DFT results

Q: What does r2SCAN meta-GGA give for a neutral Au-on-Zn antisite defect in RuAuZn₂ (P4/mmm) (32-atom supercell)?
A: The mean outward shift of the defect site's first shell of neighbours is 0.038 Å and the largest shift of a host atom is 0.064 Å.

Task: estimate the GGA-PBEsol result for a Pd₃NiZn₂(010) slab (Cmmm) (slab thickness = 12.7 Å).
Answer: work function 4.88 eV

Task: estimate the revTPSS result for an ordered Ge₀.₅Si₀.₅O₂(001) slab (P4̄2₁m) (slab thickness = 16.8 Å).
Answer: electron affinity 5.01 eV

Q: What does BLYP give for Si at the C position in WC-type molybdenum monocarbide (1-in-18 replacement)?
A: The density of states within about 0.4 eV of the Fermi level is 0.266 states/eV per atom.

Task: estimate the r2SCAN0 result for potassium hexafluoroiridate(IV) (P3̄m1) (remark: doubtful).
Answer: calculated widest gap near the Fermi level 3.249 eV

Task: estimate the LDA+U result for La₃FeO₆ (Cmc2₁).
Answer: largest spin moment on one atom 3.988 μB

Q: What does DFT-LDA give for Br at the B position in hexagonal niobium diboride (x_Br = 6.25%)?
A: The density of states within about 0.4 eV of the Fermi level is 0.350 states/eV per atom.

Q: What does HSE06 hybrid DFT give for a Ti₂Pt₃Zn(100) slab (C2/m) (slab thickness = 4.1 Å)?
A: The density of states within about 0.2 eV of the Fermi level is 0.292 states/eV per atom, the spin polarisation near the Fermi level is 15.30 % and the largest spin moment on one atom is 0.397 μB.

Q: What does GGA-PBEsol give for Br at the Se position (site 6 of 8) in a sheet of HfPt₄S₂Se₈ (1-in-16 replacement) (remark: doubtful: this method may have relaxed the cell to another structure than the given one)?
A: The work function is 4.59 eV.

Task: estimate the GGA-PBEsol result for a NaAuSe₂(010) slab (P2₁/c) (slab thickness = 12.5 Å) (remark: doubtful: the gap is so narrow that the bands may be crossed or inverted).
Answer: calculated band gap 0.07 eV

Task: estimate the rVV10 result for a two-dimensional (2D) nanosheet of ordered In₀.₇₅Ga₀.₂₅Se (Cm) (1-layer) (remark: doubtful).
Answer: ionization energy 5.99 eV

Q: What does r2SCAN meta-GGA give for a neutral Ga-on-P antisite (site 2 of 5) in In3Ga4P5As2 (Cm) (42-atom cell)?
A: The mean outward shift of the defect site's first shell of neighbours is 0.038 Å and the largest shift of a host atom is 0.077 Å.

Task: estimate the GGA-PBEsol result for BaSr₂FeO₅ (Immm) (remark: doubtful).
Answer: volume 14.1 Å³/atom

Task: estimate the HSE12 result for Nb₂Ru₆B (Fm3̄m).
Answer: density of states within about 0.2 eV of the Fermi level 0.177 states/eV per atom

Q: What does r2SCAN meta-GGA give for the (11-20) surface of WMo2AlN4 (P3m1) (5.9 Å film)?
A: The ionization energy is 3.95 eV.

Q: What does r2SCAN+rVV10 give for a neutral missing Mg atom in MgMnO₂ (C2/m) (32-atom supercell)?
A: The net spin moment of the cell is 2 μB and the largest spin moment on one atom is 4.334 μB.

Q: What does DFT-LDA give for a neutral missing Sc atom (next to 2 Al, 4 In and 6 Sc) in Sc₅In₂Al (I4/mmm) (32-atom supercell)?
A: The density of states within about 0.4 eV of the Fermi level is 1.191 states/eV per atom.

Task: estimate the HISS result for an ordered Cd₀.₄Zn₀.₆S₀.₄Te₀.₆(112̄0) slab (R3m) (slab thickness = 4.2 Å).
Answer: calculated band gap 3.45 eV

Q: What does r2SCAN+SOC give for Hf at the Ti position in Ti₂Ni₃Si₄ (P3̄m1) (1-in-8 replacement)?
A: The density of states within about 0.4 eV of the Fermi level is 0.381 states/eV per atom.

Task: estimate the rMS-RPBEl result for Sb at the Sn position (site 1 of 4) in ordered Sn₀.₈Ge₀.₂S₀.₈Se₀.₂ (Cm) (1-in-12 replacement) (remark: doubtful: it includes the strain energy of another functional's geometry).
Answer: substitution energy 1.04 eV

Task: estimate the SevenNet-0 (machine-learned potential) result for Bi substituting for Hf in BaHfS3 (Cmmm) (1 in 6).
Answer: substitution energy 4.47 eV

Task: estimate the r2SCAN+D3(BJ) result for a LiScSi₂O₆ clinopyroxene(001) slab (C2/c) (slab thickness = 7.5 Å).
Answer: surface energy 1.74 J/m2

Task: estimate the HSE06 hybrid DFT result for a (001)-cut slab of Ni₄Au₂Si₇ (thickness: approx. 8 Å).
Answer: density of states within about 0.2 eV of the Fermi level 0.349 states/eV per atom

Q: What does AM05 give for Cl substituting for Si in SiN2 (Pa-3) (1 in 16)?
A: The net spin moment of the cell is 0.997 μB and the largest spin moment on one atom is 0.271 μB.